Calculated properties

Q: What does DFT (PBE) give for CdZnSSe (P3m1, no. 156)?
A: The lattice constant a is 4.105 Å and the lattice constant c is 20.45 Å.

Q: What does DFT (PBE) give for F substituting for O (next to 3 Mg and 1 Zn) in MgZnO2 (R3m) (under +3% of biaxial strain in the (0001) plane ({111} on the underlying cubic axes), 7.14% F)?
A: The lattice constant a is 3.369 Å, the lattice constant c is 15.78 Å, the mean distance from the doped site to its 4 nearest neighbours is 2.211 Å and the change in volume per atom is 1.240 %.

Task: estimate the DFT (PBE) result for an aluminum atom occupying a manganese lattice site (AlMn) in MnSe (manganese selenide) (R$\bar{3}$m, no. 166) (substituted fraction x = 1/14).
Answer: lattice constant a 3.804 Å, lattice constant c 9.378 Å, mean distance from the doped site to its 6 nearest neighbours 2.647 Å and change in volume per atom -0.335 %

Task: estimate the DFT (PBEsol) result for a silver atom occupying a cadmium lattice site (AgCd) (next to 4 Te) in CdZnSeTe (P3m1, no. 156) (substituted fraction x = 1/8).
Answer: lattice constant a 4.234 Å, lattice constant c 14.20 Å, mean distance from the doped site to its 4 nearest neighbours 2.688 Å and change in volume per atom -1.162 %

Task: estimate the DFT (PBE) result for Fe substituting for Al in Pt3Al (Pm-3m) (1 in 8).
Answer: lattice constant a 3.916 Å, mean distance from the doped site to its 12 nearest neighbours 2.762 Å and change in volume per atom -0.061 %

Task: estimate the DFT (PBE) result for BiPO$_{5}$ (Cc, no. 9).
Answer: lattice constant a 5.214 Å, lattice constant b 17.95 Å and lattice constant c 4.548 Å

Q: What does DFT (PBEsol) give for CoPtSi4 (R-3m)?
A: The lattice constant a is 3.870 Å and the lattice constant c is 19.58 Å.

Q: What does rev-vdW-DF2 give for Ge8S2Se5Te (Pm)?
A: The lattice constant a is 8.798 Å, the lattice constant b is 3.885 Å, the lattice constant c is 10.98 Å and the β of the conventional cell is 90.55 °.